1. MoSSe (P-3m1, No. 164): PET-OMat-S+D3(BJ) (machine-learned potential) volume 18.6 Å³/atom